Formula	Space group	Functional	Calculated electronic band gap [eV]
ScZr₂TlC₂S₂	R3̄m	r²SCAN	0.00